{"formula": "H on O's site in a stack of amorphous HfO2 between Ru(0001) electrodes", "case": "9.0 Å from the electrode's outer plane at interface 1, in the amorphous HfO2, at a site bonded to 3 Hf, 10.5×10¹³ per cm²", "xc": "LAK", "remark": "one site in one model; includes another atom's leaving its site; another charge is nearly as low", "defect charge q for the Fermi level at that of the electrode [e]": 1, "defect-induced gain in Bader electrons of the electrode": 0.41, "Bader charge on H [e]": -0.63}
{"formula": "interstitial H in a stack of amorphous HfO2 and amorphous SiO2 between TiN(001) electrodes with 1.7 more O per nm²", "case": "8.5 Å from the electrode's outer plane at interface 1 (with the amorphous HfO2) and 3.7 Å from the boundary between the oxides, in the amorphous HfO2, 8.6×10¹³ per cm²", "xc": "r2SCAN meta-GGA", "remark": "one site in one model; the charge is unsure", "defect charge q for the Fermi level at that of the electrode [e]": -1}